* pyrochlore Y2Zr2O7: r²SCAN0 ε_inf 3.91, min. optical phonon freq. (Γ point) 61 cm⁻¹, maximum phonon frequency ω_max at Γ (with NAC) 806 cm⁻¹
* Li3LaBi2Te2O12 (space group I41/acd): r²SCAN mean atomic volume 13 Å^3/atom
* GaSe (space group P-6m2, No. 187), gap: HSE06, wavelength: 589, thickness: 500: r²SCAN with spin-orbit coupling, by independent particles and with the shift to HSE06's gap, at long wavelengths independent-particle refractive index with SOC in the long-wavelength limit 2.67, long-wavelength birefringence in the independent-particle approximation with spin-orbit coupling 0.058
* MoGeSi (space group P4/nmm, No. 129): r²SCAN mass per unit volume 7.26 g/cc, E_compound − E_competing phases -6 meV/atom, cohesive energy (E_coh) 5.04 eV/atom, Fermi-level density of states 0.12 per eV per atom
* In2TeSe4 (space group I4/m, No. 87): r²SCAN+rVV10 shear modulus G 18 GPa, Young's modulus 44 GPa
* Nb2Co2InSb (space group P-4m2, No. 115), temperature: 300: Boltzmann equation in r²SCAN+rVV10 average κ_lat (r2SCAN+vdW, 300 K) 19.1 W/mK, minimum principal component of κ_ph(300 K) from the BTE at the r²SCAN level 18.52 W/mK, max-to-min anisotropy ratio of the phonon thermal conductivity at 300 K from r²SCAN BTE calculations 1.04, mean fractional phonon linewidth at T = 300 K from r²SCAN Boltzmann transport calculations 0.58 %, fraction of the phonon thermal conductivity carried by interband tunneling at 300 K (r2SCAN BTE) 0.74 %
* Ca4MgO5 (space group C2/m, No. 12), ISPIN = 1: r²SCAN+U mean atomic volume 13 Å^3/atom
* Cu5Zn4Al (space group R-3m, No. 166): r²SCAN mean atomic volume 13 Å^3/atom